At the LDA level, a (001)-oriented TiO$_{2}$/SiO$_{2}$ superlattice in the rutile structure (sublayers of 7 and 1 cation planes, stress-free C2/m structure, axes as in undistorted rutile, ordered a ≤ b) (remark: the same calculation in r2SCAN+rVV10 missed its lab check; undoped rutile TiO2 comes out much too soft) shows a soft-mode frequency (E ∥ a) of 90 cm^-1, a soft TO mode frequency for E ∥ b of 90 cm^-1, a frequency of the c-polarised soft phonon of 124 cm^-1, a fraction of the a-axis ionic permittivity due to the soft mode of 0.13, a soft-mode fraction of the ionic dielectric constant along b of 0.13 and a Δε$_{soft}$/ε$_{ion}$ along c of 0.50.
At the rev-vdW-DF2 level, the reaction Ru(MeCp)2* + O* → Ru(cyclo[C(CH2)CHCHCHCH])(MeCp)* + OH* on Ru(0001) (remark: this method puts whole depositions too far uphill) shows a reaction energy for separately adsorbed reactants and products of -1.23 eV.
At the r2SCAN level, a Ga atom (bonded to 4 O at 1.78 to 1.92 Å) in InGaZnO$_{4}$ (amorphous, low density, 5.24 g/cm³) (pristine structure from quench run 4) (remark: such values missed their lab check; a learned potential made the glass) shows a ⁷¹Ga C_Q of -26.4 MHz and a quadrupole asymmetry parameter η of 0.62.
At the ωB97M-V//ωB97X-D3(BJ) level, the gas-phase dissociative ionization e⁻ + Sc(MeCp)3 → Sc(MeCp)2 + MeCp⁺ + 2 e⁻ (remark: not checked against measurements; a ground state's spin is unsure) shows a thermochemical onset at 0 K of 11.00 eV.
At the CCSD(T)//PBE0-D3(BJ) level, the gas-phase reaction SnH2Cl2 → SnH2Cl + Cl shows a bond dissociation energy at 298 K (as an enthalpy) of 377.0 kJ/mol.
According to RPBE//rev-vdW-DF2, SiI on Si-terminated Mo$_{5}$Si$_{3}$(110) (remark: the same calculation in rev-vdW-DF2 missed its lab check) has a formation energy referenced to gas-phase SiH$_{4}$, HI and H$_{2}$ of -1.02 eV.
At the optB88-vdW//r2SCAN+rVV10 level, the reaction [C4H7O2]* + Hf(NMe2)4 → NMe2* + [C4H7O2]Hf(NMe2)3 (Hf(NMe2)4 = tetrakis(dimethylamido)hafnium) at a full inhibitor layer of butanoic acid (bound by nPrCOOH + NH2* → C4H7O2* + NH3; 4.3 per nm²), less one molecule per cell, on non-crystalline Si$_{3}$N$_{4}$ with 4.3 surface NH$_{2}$ and 4.3 surface NH per square nanometer (lateral cell area: 1.16 nm²) (remark: not checked against measurements; its edge-sharing tetrahedra may be unusually reactive; one patch of a glass that a learned potential made; the slab has a lower form) shows a reaction energy from the separated reactants to the adsorbed products of -1.55 eV and a ΔE$_{r}$ for non-interacting reactants going to non-interacting products of -0.22 eV.
At the HSE06 (partly with r2SCAN force constants) + T-matrix and Boltzmann transport level, a Fe$_\text{Ga}$ center in beta-Ga$_{2}$O$_{3}$ (octahedral Ga site, charge +2, 3 unpaired electrons, no free-carrier scattering, 1e20 defects/cm³) (remark: the same calculation in r2SCAN missed its lab check on dopants that give free carriers; leaves out scattering by the defect's spin or reorientation; the change in the bonds probably reaches beyond the atoms calculated) shows a mean phonon-defect scattering rate at 1.5 THz (mass perturbation only) of 0.016 ns⁻¹, a mean phonon-defect scattering rate at 2 THz (mass perturbation only) of 0.062 ns⁻¹, a mean phonon-defect scattering rate at 3 THz (mass perturbation only) of 0.32 ns⁻¹, a mean phonon-defect scattering rate at 4 THz (mass perturbation only) of 2.8 ns⁻¹ and a mean phonon-defect scattering rate at 6 THz (mass perturbation only) of 5.0 ns⁻¹.
At the HSE06 on r2SCAN geometries level, Si-doped β-Ga$_{2}$O$_{3}$ (C2/m, 2.5% of Ga sites substituted, 9.5×10²⁰ cm⁻³) (neutral impurity under periodic boundary conditions, site surrounded by 4 O, cell held at the undoped r2SCAN lattice, without spin-orbit coupling) (remark: not checked against measurements) shows an ε$_{F}$ − ε$_{c}$ of 1.060 eV.
According to r2SCAN+rVV10, anatase-phase TiO$_{2}$ ((112)-oriented film under -2% biaxial strain, space group C2/c) (remark: not checked against measurements) has an E(strained) − E(stress-free) of 20.2 meV per formula unit and a mean biaxial stress (negative if compressive) of -4.9 GPa.
At the rev-vdW-DF2 level, the CoSi$_{2}$(111) surface reaction SiHN(C(CH$_{3}$)(NCH(CH$_{3}$)$_{2}$))(CH(CH$_{3}$)$_{2}$) → iPr-amd + SiH (Si termination, all species adsorbed) (iPr-amd: N,N'-diisopropylacetamidinate) shows a N-Si separation at the saddle point for the dissociating bond of 2.59 Å, a magnitude of the imaginary vibrational wavenumber at the saddle point, slab kept rigid of 70 cm^-1, a net adsorbate charge at the transition state from Bader analysis of -0.36 e and a ZPVE correction to the forward barrier height of -0.06 eV.
According to LAK on r2SCAN geometries, GaAs (F-43m) with Zn on 3.12% of the Ga sites (6.9×10²⁰ cm⁻³) (periodic array of neutral dopants, at the undoped r2SCAN lattice, no spin-orbit coupling) (remark: the same calculation in HSE06 missed its lab check) has a calculated shift in band-gap energy when the undoped host is given as many holes, balanced by a uniform negative background charge of 0.000 eV, an optical band gap widening (undoped host, same hole concentration, jellium background) of 0.414 eV, a hole optical effective mass (undoped host, same hole concentration, jellium background) of 0.427 m0 and an unscreened free-carrier plasma energy of the dopant-free host under p-type jellium doping to the same carrier concentration of 1.49 eV.
According to optB88-vdW//rev-vdW-DF2, BBB on Al-terminated RuAl(100) (remark: the same calculation in rev-vdW-DF2 missed its lab check) has a ΔE$_{form}$ (ref. BH$_{3}$(g) and H$_{2}$(g)) of -0.86 eV.
At the rev-vdW-DF2 level, the reaction SiH2* → SiH* + H* on Si-terminated MnP-type RhSi(011) (axes b < a < c) (remark: not checked against measurements) shows a reaction energy for separately adsorbed reactants and products of 0.03 eV.
According to r2SCAN+rVV10//rev-vdW-DF2, Al(hfac)(CH3) adsorbed on Cu(111) (hfac: hexafluoroacetylacetonate) (remark: the same calculation in rev-vdW-DF2 missed its lab check) has a ΔE$_{f}$ (vs. Al(s), CH$_{4}$(g), H$_{2}$O(g), HF(g), H$_{2}$(g)) of 8.05 eV.
According to r2SCAN on HSE06 geometries, a C$_\text{Si}$ center in low quartz (SiO$_{2}$) (charge -1, spin 1/2, about C1 symmetry, nucleus: C with 3 O at 1.33 to 1.36 Å, part of the defect and with the most spin) (remark: this charge is never the stable one; in a test radical the isotropic part was over 25% off the all-electron value) has an isotropic ¹³C hyperfine coupling constant of 477 MHz and a ¹³C anisotropic hyperfine parameter b (A∥ = a + 2b) of 74.8 MHz.